Cs2Li14Pb3O14 [Immm] was studied in r2SCAN shifted to the HSE06 gap, where its refractive index na at 589 nm equals 1.97, its refractive index for 589 nm light polarised parallel to the b-axis equals 1.94 and its nc(589 nm) equals 1.93.
Within r2SCAN shifted to the HSE06 gap, monoclinic NpY₃Ca₂N₆ [#12] is found to have a n(589 nm) at 24° from c of 2.86, a principal refractive index at 589 nm (43° from a) of 3.15 and a refractive index for 589 nm light polarised parallel to the b-axis of 3.19.
triclinic PtS₆Br₂ [#2] was studied in r2SCAN+rVV10 shifted to the HSE06 gap, where its principal refractive index at 589 nm (3° from a) equals 2.31, its n(589 nm) at 24° from c equals 2.77 and its refractive index at 589 nm in a direction 49° from the b axis equals 2.91.
triclinic WZrSr₂O₆ [#2] was studied in r2SCAN+U shifted to the HSE06 gap, where its refractive index at 589 nm in a direction 11° from the b axis equals 2.39, its principal refractive index at 589 nm (10° from a) equals 2.40 and its refractive index (589 nm, nearly ⊥ ab plane) equals 2.53.
Within r2SCAN+rVV10 shifted to the HSE06 gap, monoclinic YLaRb₂Te₄ [#10] is found to have a refractive index n for 589 nm light polarised normal to (001) of 2.55, a refractive index for 589 nm light polarised parallel to the b-axis of 2.81 and a refractive index na at 589 nm of 2.82.
monoclinic Cu₂AsO₄Cl [#11] was studied in r2SCAN shifted to the HSE06 gap, where its refractive index for 589 nm light polarised parallel to the b-axis equals 1.96, its principal refractive index at 589 nm (26° from a) equals 1.98 and its n(589 nm) at 29° from c equals 2.09.
LiIO4 [P21/c] was studied in r2SCAN shifted to the HSE06 gap, where its principal refractive index at 589 nm (48° from a) equals 1.79, its refractive index for 589 nm light polarised parallel to the b-axis equals 1.81 and its n(589 nm) at 25° from c equals 1.81.
Within r2SCAN shifted to the HSE06 gap, hexagonal Na₃P [#185] is found to have an ordinary refractive index at 589 nm of 2.85 and a nc(589 nm) of 3.07.
Ca3Sc2(SeO3)6 [R-3c] was studied in r2SCAN shifted to the HSE06 gap, where its ordinary refractive index at 589 nm equals 1.90 and its nc(589 nm) equals 1.78.
orthorhombic PbNa₂TeO₆ [#34] was studied in r2SCAN shifted to the HSE06 gap, where its refractive index na at 589 nm equals 2.05, its refractive index for 589 nm light polarised parallel to the b-axis equals 1.99 and its nc(589 nm) equals 2.00.
Within r2SCAN shifted to the HSE06 gap, rhombohedral InScBi₂O₆ [#146] is found to have an ordinary refractive index at 589 nm of 2.36 and a nc(589 nm) of 2.30.
tetragonal MgRbH₂F [#123] was studied in r2SCAN shifted to the HSE06 gap, where its ordinary refractive index at 589 nm equals 1.72 and its nc(589 nm) equals 1.63.
Within r2SCAN+rVV10 shifted to the HSE06 gap, monoclinic C₁₅H₁₈ClNO₄S [#4] is found to have a n(589 nm) at 15° from c of 1.62, a principal refractive index at 589 nm (11° from a) of 1.70 and a refractive index for 589 nm light polarised parallel to the b-axis of 1.78.
triclinic Pr₆Si₄S₁₇ [#2] was studied in r2SCAN shifted to the HSE06 gap, where its principal refractive index at 589 nm (37° from a) equals 2.46, its refractive index at 589 nm in a direction 42° from the b axis equals 2.50 and its n(589 nm) at 28° from c equals 2.53.
Within r2SCAN shifted to the HSE06 gap, PrY3S6 [P21/m] is found to have a principal refractive index at 589 nm (4° from a) of 2.62, a refractive index for 589 nm light polarised parallel to the b-axis of 2.65 and a refractive index (589 nm, nearly ⊥ ab plane) of 2.66.
Gd3IO8 [Cmcm] was studied in r2SCAN shifted to the HSE06 gap, where its refractive index na at 589 nm equals 2.05, its refractive index for 589 nm light polarised parallel to the b-axis equals 2.04 and its nc(589 nm) equals 2.05.
Within r2SCAN+U shifted to the HSE06 gap, orthorhombic MnRbP₃O₉ [#62] is found to have a refractive index na at 589 nm of 1.57, a refractive index for 589 nm light polarised parallel to the b-axis of 1.54 and a nc(589 nm) of 1.56.
Within r2SCAN+U shifted to the HSE06 gap, trigonal MnSrF₆ [#163] is found to have an ordinary refractive index at 589 nm of 1.57 and a nc(589 nm) of 1.58.
PbZrF6 [Cmme] was studied in r2SCAN shifted to the HSE06 gap with spin–orbit coupling, where its refractive index na at 589 nm equals 1.72, its refractive index for 589 nm light polarised parallel to the b-axis equals 1.73 and its nc(589 nm) equals 1.72.
Within r2SCAN+rVV10 shifted to the HSE06 gap, RaPH [R3m] is found to have an ordinary refractive index at 589 nm of 2.91 and a nc(589 nm) of 2.61.
Within r2SCAN+rVV10 shifted to the HSE06 gap, BaGdCuTe3 [Cmcm] is found to have a refractive index na at 589 nm of 3.30, a refractive index for 589 nm light polarised parallel to the b-axis of 3.12 and a nc(589 nm) of 3.39.
CdI2-type SnSe₂ was studied in r2SCAN+rVV10 shifted to the HSE06 gap, where its ordinary refractive index at 589 nm equals 3.63 and its nc(589 nm) equals 4.10. Experiment gives it a refractive index of 3.26 (in the basal plane) and a refractive index of 2.88 (along c).
orthorhombic Mg₂SbO₆As [#63] was studied in r2SCAN shifted to the HSE06 gap, where its refractive index na at 589 nm equals 1.88, its refractive index for 589 nm light polarised parallel to the b-axis equals 1.82 and its nc(589 nm) equals 1.91.
Within r2SCAN+rVV10 shifted to the HSE06 gap, tetragonal SnCs₂Br₅F [#107] is found to have an ordinary refractive index at 589 nm of 1.88 and a nc(589 nm) of 1.83.